Computed values

According to r2SCAN+rVV10, an F atom (bonded to N; one of 3 alike) of intact adsorbed NF3 on clean anatase-TiO<sub>2</sub>(101) slab (surface concentration Γ = 0.86 nm⁻²) (remark: at best metastable, as a reacted form is lower) has a bond length F-N of 1.37 Å and a height above the adsorbate-free surface's top heavy atom of 2.3 Å.

At the r2SCAN level, a pair made of interstitial F and a Zn substitutional on Ga (F<sub>i</sub>–Zn<sub>Ga</sub>) in wurtzite GaN (C1 geometry, q = 0) (remark: the structure may be metastable in r2SCAN) shows a bond length F-N (at the defect, 72-site cell, one k-point) of 1.526 Å and a net spin moment of 0 μB.